With GGA-PBEsol, we obtain for the (100) surface plane of Ni₇Pd₅ (C2/m) (film 17.5 angstroms in thickness) a work function of 5.08 eV.
Calculations on Hf₂RhRu (Fm-3m) with r2SCAN+rVV10 yield a density of states within about 0.4 eV of the Fermi level of 0.696 states/eV per atom.
Calculations on Ag₃Se₄V (P-43m) with HSE06 hybrid DFT (remark: doubtful: two programs disagree under PBEsol) yield a volume of 30.5 Å³ per atom.
Calculations on Te-site Br in Cs₂PdSeTe (Cm) (1 out of 7) with HSE06 hybrid DFT yield a substitution energy of -0.13 eV.
Calculations on Al₇As₃P₄ (Cm) with HSE06 hybrid DFT yield a calculated widest gap near the Fermi level of 2.128 eV and a calculated gap between filled and empty levels of 2.128 eV.
Calculations on the (100) surface of Ni4Au3 (I4/mmm) (5.5 Å film) with vdW-DF2 yield a density of states within about 0.2 eV of the Fermi level of 1.647 states/eV per atom, a spin polarisation near the Fermi level of -76.87 % and a largest spin moment on one atom of 0.676 μB.
With r2SCAN meta-GGA, we obtain for the (100) surface plane of SbZn₂Zr (I-4m2) (film 7.9 angstroms in thickness) a surface energy of 1.24 J/m².
With DFT-LDA, we obtain for Ag₂Pd₅ (C2/c) a density of states within about 0.4 eV of the Fermi level of 1.371 states/eV per atom.